{"compound": "CdGa4As4S", "space_group": "No. 82", "method": "HSE06", "computed band gap [eV]": 1.22}